Simulation summary

rev-vdW-DF2 predicts that MoH2Cp2 adsorbed on Mo(110) precovered with 4.6 H per nm² (1.75 nm² cell) (remark: this method missed its lab check on clean surfaces; an adsorbate's ring lies on the surface, and has nearly left its metal; an adsorbed state may be short-lived; it may split as it lands) has a change in adsorbate binding energy from the clean surface (positive = weakened, negative = strengthened) of 0.14 eV.